First-principles data

Q: What does RPBE//rev-vdW-DF2 give for the decomposition of Co(CH2CHCH2)(CO)3* to Co(CH2CHCH2)(CO)2* + CO* on H-covered Co/Si-terminated CoSi(100) at 15.4 H/nm² (simulation cell of 1.56 nm² in the surface plane) (remark: an adsorbed state may be short-lived; the reactant is unbound in this method, so this means little)?
A: The forward activation barrier from the adsorbed reactant is 0.10 eV.

Task: estimate the RPBE//rev-vdW-DF2 result for the C54-TiSi2(111) surface step Si3H8(a) → SiH3SiHSiH3(a) + H(a) (Si-terminated, 4.4 CH3CH(CH3)O/nm² preadsorbed) (simulation cell of 1.36 nm² in the surface plane) (remark: the layer has a lower arrangement that the search missed; the surface itself rearranges; counts from the reactant's rearranged layer; the top may be too high, as its layer is in a higher form than the reactant's; the search may have missed a lower arrangement of the layer; it binds differently on the clean surface; the clean surface's value is doubtful).
Answer: transition-state energy relative to that on the clean surface, both referenced to the gas phase 3.15 eV

Task: estimate the r2SCAN+rVV10 on rescaled r2SCAN geometries result for O at a vacancy trap on the Mo sublattice of molybdenum disilicide [I4/mmm] (O coordinated by 3 Si) (remark: not checked against measurements).
Answer: Eb of interstitial O to the vacancy (no ZPE, Eb > 0 for attraction) 3.44 eV and vacancy trap binding energy for the oxygen interstitial (attraction positive, r2SCAN ZPVE included) 3.46 eV

Q: What does LAK on r2SCAN geometries give for an O atom (bonded to 2 In and 1 Ga; 2.95 Å from the defect) at interstitial H (charge -1; as H on metal; nearest metals In at 1.8 Å, In at 2.7 Å, Zn at 2.8 Å, Zn at 2.9 Å and Zn at 3.5 Å) in amorphous 2:1:1 indium-gallium-zinc oxide (remark: such values missed their lab check; a learned potential made the glass; usually not the lowest form at this charge)?
A: The ¹⁷O quadrupolar coupling constant C_Q is 5.05 MHz.

Q: What does r2SCAN on r2SCAN+rVV10 geometries give for adsorbed atomic O on clean anatase TiO2(101) surface (surface coverage 0.86 nm⁻²)?
A: The adsorbate-induced vacuum level shift relative to the adsorbate-free surface is -0.04 eV.

Task: estimate the r²SCAN result for an H atom (of a hydroxyl; nearest O at 1.005 and 1.54 Å; its O has Ga at 1.91 Å (which has 4 O), Ga at 2.03 Å (5 O)) at interstitial H (charge -1; as a hydroxyl; nearest metals Ga at 2.5 Å, Ga at 2.5 Å, Ga at 2.6 Å, Ga at 2.6 Å and Ga at 2.9 Å) in non-crystalline In-Ga oxide of metal composition In:Ga = 1:5 (remark: such values missed their lab check, which had only other elements; a learned potential made the glass; metals trap two of the electrons, and in HSE06 such forms are almost never as stable as charge +1; includes a lasting rearrangement of the glass).
Answer: ²H quadrupole coupling constant C_Q 0.176 MHz and electric-field-gradient (EFG) asymmetry η 0.13

Q: What does HSE06 on r2SCAN geometries give for a Ga atom (bonded to 5 O; 3.19 Å from the defect) at interstitial H (charge -1; as H on metal; nearest metals Zn at 1.6 Å, Ga at 1.8 Å, Ga at 2.9 Å, Zn at 3.1 Å and Zn at 3.2 Å) in amorphous Ga-Zn oxide (Ga:Zn = 2:1) (remark: such values missed their lab check; a learned potential made the glass; usually not the lowest form at this charge)?
A: The ⁷¹Ga quadrupole coupling C_Q (eQV_zz/h) is -15.5 MHz.

Q: What does rev-vdW-DF2 give for the loss of one O atom from adsorbed MoOF4 to the Mo(110) surface, leaving MoF4* and O*, at a CO precoverage of 10.7 per nm² (simulation cell of 1.12 nm² in the surface plane) (remark: the barrier may be far too high, as the path may not begin at the reactant's lowest pose; the saddle has no imaginary mode on a rigid slab)?
A: The transition-state Mo–O bond length for the bond being broken is 2.53 Å, the q_Bader(ads) at the TS is -0.74 e and the E_ZPE(TS) − E_ZPE(IS) is -0.03 eV.

Task: estimate the PBE0-D3(BJ)//ωB97X-D3(BJ) result for the gas-phase dissociation Co(acac)(C4H6) → Co(acac) + 1,3-C4H6 (acac: acetylacetonato, ligand: butadiene) (remark: not checked against measurements).
Answer: energy required to break the bond at T = 0 K 2.09 eV

Q: What does r2SCAN+rVV10 give for Ge(111), each top Ge atom capped by one H, after adsorption of 2.4 HCl nm⁻² (lateral cell area of 1.25 nm²) (remark: a rebuilt layer, which a real surface needn't reach)?
A: The Bader charge before modification (mean), lifted surface Ge bonded to 2 added H is 0.00 e, the average Bader charge after modification on lifted surface Ge bonded to 2 added H is 1.02 e, the pre-modification mean bond distance of intact back bonds to Ge for lifted surface Ge coordinated by 2 added H is 2.438 Å and the final (post-modification) average length of the surviving Ge–Ge back bonds of a lifted surface Ge that has gained 2 H from the added atoms is 2.418 Å.

Task: estimate the HSE06 result for a N interstitial in monoclinic zirconium oxide [P21/c] (N↑ − N↓ equivalent to 1 μB at q = +2 and 0 μB at q = +1) (remark: such values missed their lab check).
Answer: Franck–Condon shift dFC in charge state +2, from the geometry of charge state +1 1.76 eV, Huang-Rhys parameter for charge state +2, from the relaxed geometry of charge state +1 45, effective phonon frequency ħΩ for charge state +2 in the +2/+1 configuration coordinate diagram 35 meV, Franck–Condon shift dFC in charge state +1, from the geometry of charge state +2 2.04 eV, Huang-Rhys parameter for charge state +1, from the relaxed geometry of charge state +2 33 and effective phonon frequency ħΩ for charge state +1 in the +2/+1 configuration coordinate diagram 59 meV

Task: estimate the LDA on r2SCAN+rVV10 geometries result for a free-standing Hf0.5Zr0.5O2 slab (parent phase: monoclinic P21/c, orientation: (001), cation layers: 6) (Hf and Zr in alternate planes, 2×1 cell, bare, doped with 1 Ge for Hf per 53 Å² cell, dopants in the outermost cation layer at the face with the lower vacuum level before doping) (remark: the same calculation in r2SCAN+rVV10 missed its lab check; includes a lasting rearrangement of the host).
Answer: segregation energy of germanium relative to the middle of the film, negative if favourable -1.114 eV per Ge

Task: estimate the rev-vdW-DF2//r2SCAN+rVV10 result for the etch step (*F)(*PH)GaF2 → the surface without it + GaF3(g) (GaF3 leaving; once the site has reacted with 3 HF) on bare GaP(110) (1.25 nm² cell) (remark: not checked against measurements; it's only for a move to another site).
Answer: ΔE_rxn (to adsorbed products) 0.04 eV

Q: What does RPBE//r2SCAN+rVV10 give for the reaction HCl(g) → HCl(surface, split or whole) on previously adsorbate-free (110) face of rutile-structure GeO2 loaded with 8.4 HCl per square nanometer (lateral cell area of 1.07 nm²) (remark: not checked against measurements; sensitive to the slab's thickness)?
A: The mean energy of reaction for building up this coverage from zero is -0.21 eV and the avg. reaction energy, initial coverage 5.6 nm⁻², final coverage as stated is 0.12 eV.

Q: What does GGA-PBEsol give for the band of the Hf-Cl stretch of Cl bonded to Hf (mixed with the In-O stretch of O bonded to Hf and two In; the higher in wavenumber of 2 such; one mode per cell) at the reacting site after the step HfCl4 → HfCl3* + Cl* on bare In2O3(111) (bixbyite, Ia-3) (lateral cell size 1.8 nm²) (remark: not checked against measurements; the product may have lower forms)?
A: The IIR per cell (E ⊥ surface) is 0.1 km/mol.

Task: estimate the LC-ωPBE-D3(BJ)/SMD//B3LYP-D4 result for the attack of two HF on the Si-C bond of Si(OH)2F-CH2SiH3 (cluster model for SiC or SiCO) in water (reactants plus 3 explicit H2O, preformed etchant complex conc. 1 M, associative mechanism) (remark: this method missed its lab check).
Answer: ΔGRC relative to isolated reactants (T = 25 °C) 23.7 kJ/mol, relative Gibbs energy of TS1 (Si-F formation, 25 °C, separated reactants taken as zero) 59.1 kJ/mol, relative Gibbs energy of intermediate 1 (adduct, 25 °C, separated reactants = 0) 35.9 kJ/mol, G_rel of TS2 (Si–F forming, 3 × H transfer, 25 °C, zero at isolated reactants) 106.5 kJ/mol, Gibbs energy ΔG of the 2nd intermediate (addition complex) relative to the infinitely separated reactants at 25 °C 30.1 kJ/mol and free-energy level of the third transition state relative to the separated reactants, Si-C bond scission with H transfer, 25 °C 144.7 kJ/mol

Task: estimate the TASK on r2SCAN geometries result for substitutionally Zr-doped MgZnO2 (Pmc21, 12.5% of Mg sites, 2.6×10²¹ cm⁻³) (ordered alloy, periodic neutral dopants, undoped r2SCAN lattice, site symmetry m, no SOC) (remark: not checked against measurements; the host is distorted throughout the cell; another form is close in energy, and other methods may prefer it).
Answer: energy shift upon doping of the lowest component of the split valence band maximum -0.472 eV, spectral weight w of the lowest-lying state split from the VB edge 31 %, change in energy with doping of the next-to-lowest level arising from valence band edge splitting -0.020 eV and spectral weight of the second-lowest sublevel of the split valence band edge 42 %

Task: estimate the r2SCAN ΔSCF on HSE06 geometries result for an Al atom (bonded to 4 O at 1.71 to 1.78 Å; 3.0 Å from the defect's centre; 5.8 Å into the amorphous Al2O3 from the interface at the Si face (0001) of 4H-SiC) at an O vacancy (charge +2; 2.9 Å into the amorphous Al2O3 from the interface at the Si face (0001) of 4H-SiC) in a stack of Al2O3 on 4H-SiC(0001) (remark: atoms' shifts narrowly missed their lab check; one small model of the interface; includes a wider rearrangement of the stack; atoms move off their sites; the frozen core made Al's shifts 12% off in test molecules).
Answer: XPS binding-energy shift of Al 2p from the same atom's defect-free value 0.25 eV

Q: What does rev-vdW-DF2 give for the elementary step CHCCCHCHO* + O* → CHCCCHCO* + OH* on Rh(100)?
A: The transition-state C–H bond length for the bond being broken is 1.40 Å, the d(H–O) at the transition state for the incipient bond is 1.21 Å, the imaginary frequency of the transition state (magnitude, rigid slab) is 1410 cm-1, the q_Bader(ads) at the TS is -1.31 e and the E_ZPE(TS) − E_ZPE(IS) is -0.13 eV.

Q: What does LDA on r2SCAN+rVV10 geometries give for a zero-bias MIM junction of FE Hf0.5Zr0.5O2(001) (Pca2_1) with Mo(110) on both sides (8-cation-plane ordered-alloy film, bcc Mo electrodes strained to the film's in-plane lattice, abrupt monodomain model, P referenced to cubic fluorite, top electrode's interfacial plane replaced by Pt, polarization directed away from the top interface) (remark: not checked against measurements; an electrode reconstructed)?
A: The n-type barrier-height shift at the top interface compared with the unmodified one is 0.61 eV.

Q: What does LAK on r2SCAN geometries give for an H atom (neighbours Zn at 1.64 Å (which has 3 O), Zn at 1.79 Å (3 O); nearest O at 2.49 and 2.67 Å) at an O vacancy holding one H (charge +1; as H on metal; the missing O was bonded to 5 Zn; nearest metals Zn at 1.9 Å, Zn at 2.3 Å, Zn at 2.3 Å, Zn at 2.4 Å and Zn at 2.7 Å) in non-crystalline Ga-Zn oxide of metal composition Ga:Zn = 1:5 (remark: such values missed their lab check, which had only other elements; a learned potential made the glass)?
A: The ²H quadrupole coupling constant C_Q is 0.053 MHz and the electric-field-gradient (EFG) asymmetry η is 0.53.

Task: estimate the DD-RSH-CAM result for O at the As position in Al2SbAs [P-4m2] (ordered alloy) (remark: spin-orbit coupling matters here, and is left out; this method missed its lab check).
Answer: (1+/1-) transition level above the valence band 0.75 eV and (1+/1-) transition level below the conduction band 0.67 eV

Task: estimate the r²SCAN result for the O_Ir–S_Ir defect pair, with both O and S off-center, in iridium [Fm-3m] (108-site supercell, r = 3.86 Å, lattice-site spacing 3.85 Å, no neighbours of the host in common, O with 3 Ir neighbours, S with 4 Ir neighbours).
Answer: minimum S-Ir distance 2.31 Å and off-center displacement of S 0.73 Å

Task: estimate the r²SCAN result for In2O3 (Ia-3) with P on 6.25% of the In sites (1.9×10²¹ cm⁻³) (periodic array of neutral dopants, site beside 6 O, at the undoped r2SCAN lattice, site symmetry 2) (remark: not checked against measurements; the host is distorted throughout the cell).
Answer: Δ_SOC(EF − EC) for the undoped host with rigid bands at the same electron concentration n -0.001 eV

Task: estimate the RPBE on r2SCAN geometries result for Be at the Ti position in pentatitanium trisilicide [P63/mcm] (most stable of the symmetry-inequivalent sites, chemical-potential limits from the pure elements or the onset of spontaneous vacancies, other compounds neglected) (remark: not checked against measurements).
Answer: defect formation energy of dissolved Be, Ti-rich chemical potentials, bulk Be reference 1.71 eV and defect formation energy of dissolved Be, Si-rich chemical potentials, bulk Be reference 0.50 eV

Task: estimate the ωB97M-V/SMD//B3LYP-D4 result for the first transition state in the aqueous oxidation of the Si-Ge bond of Si(OH)-Ge at a corner of a ten-atom cage cut from silicon and capped with H, as on a (111) face, with Si elsewhere (a cluster model of SiGe) by H2O2 (3 further explicit waters, etchant at 1 mol/L, multistep oxidation; at this point: Si-O forms and H transfer).
Answer: Si-Ge Wiberg bond order (bond to the leaving group) 0.76, partial charge on the central Si from IAO population analysis 0.71 e, IAO-derived partial atomic charge on the Ge being displaced -0.10 e and WBI(Si–O, forming) 0.32

Task: estimate the r2SCAN molecular dynamics result for one impact of a neutral 15 eV Ar atom on amorphous Al2O3 (bare surface) (normal impact, in-plane distance from the aim point 0.79 Å for O (depth 0.6 Å) and 0.88 Å for Al (depth 1.2 Å), sample at 0 K, depths referenced to the topmost host atom, negative outward) (remark: one trajectory, not a mean; a learned potential made the glass).
Answer: nearest-neighbor distance of the projectile at t = 1.3 fs 3.38 Å, nearest-neighbor distance of the projectile at t = 8.9 fs 2.75 Å, nearest-neighbor distance of the projectile at t = 16.7 fs 2.17 Å, nearest-neighbor distance of the projectile at t = 25.4 fs 1.86 Å, nearest-neighbor distance of the projectile at t = 34.2 fs 1.76 Å and nearest-neighbor distance of the projectile at t = 46.5 fs 2.12 Å

Q: What does transition-state theory on rev-vdW-DF2//r2SCAN+rVV10 give for the reaction H2O → OH* + H* (dissociative adsorption) on bare GaAs(110) (1.35 nm² cell) (remark: r2SCAN+rVV10 missed its lab check on barriers)?
A: The log10 of the rate coefficient in s⁻¹ for crossing the barrier out of the adsorbed state at 300 °C is 1.8 and the log10 of the rate coefficient in s⁻¹ for crossing the barrier out of the adsorbed state at 400 °C is 3.5.

Task: estimate the transition-state theory on rev-vdW-DF2//r2SCAN+rVV10 result for the etch step (*N)2SiF2 + CHF3(g) → (*N)SiF3 + *N(CHF2) (CHF3 breaking the Si-N back bond; once the site has reacted with 1 HF; the site also has a dative bond to *NH2) on F/NH-terminated β-Si3N4(0001) (6.0 F/nm², 6.0 NH/nm²) (periodic slab with a lateral area of 1.50 nm²) (remark: r2SCAN+rVV10 missed its lab check on barriers).
Answer: log₁₀ of the barrier-crossing rate (s⁻¹ per free site) from the gas phase at 25 °C and 1 Torr -38.8, log₁₀ of the barrier-crossing rate (s⁻¹ per free site) from the gas phase at 250 °C and 1 Torr -21.7, log₁₀ of the barrier-crossing rate (s⁻¹ per free site) from the gas phase at 600 °C and 1 Torr -12.4, common logarithm of the rate coefficient in s⁻¹ for crossing the barrier from the adsorbed state at 25 °C -31.3 and common logarithm of the rate coefficient in s⁻¹ for crossing the barrier from the adsorbed state at 250 °C -13.0

Task: estimate the ωB97X-D3(BJ) result for MoO2Cl2 + SiF4 → MoO2ClF + SiClF3 (gas-phase ligand exchange).
Answer: reaction entropy ΔSr (298 K, 1 bar) 18.3 J/(mol K) and zero-point energy difference (products minus reactants) -1.1 kJ/mol

Q: What does HISS give for F at the O position paired with C at the Si position in alpha-quartz silicon dioxide (spin-polarized, total moment 0 μB at charge state +1 and 1 μB at charge state 0, not the lowest-energy structure but a metastable one at charge state 0) (remark: other motions may carry the capture; such barriers missed their lab check, and real ones can be far lower)?
A: The Eb (Marcus), electron capture, q = +1 is 0.06 eV.

Task: estimate the r2SCAN + T-matrix and Boltzmann transport result for As at the O position in indium gallium zinc oxide [R3m] (1 × 10²⁰ cm⁻³ defects of charge -1 on oxygen sites surrounded by 1 Ga and 3 Zn, ordered structural model, phonon scattering by carriers ignored) (remark: this method missed its lab check on dopants that give free carriers; the change in the bonds probably reaches beyond the atoms calculated; the real, disordered material conducts heat much less well).
Answer: mean phonon-defect scattering rate at 0.5 THz (mass perturbation only) 0.0043 ns⁻¹, mean phonon-defect scattering rate at 1 THz (mass perturbation only) 0.075 ns⁻¹, mean phonon-defect scattering rate at 1.5 THz (mass perturbation only) 0.46 ns⁻¹, mean phonon-defect scattering rate at 2 THz (mass perturbation only) 1.9 ns⁻¹, mean phonon-defect scattering rate at 3 THz (mass perturbation only) 12 ns⁻¹ and mean phonon-defect scattering rate at 4 THz (mass perturbation only) 23 ns⁻¹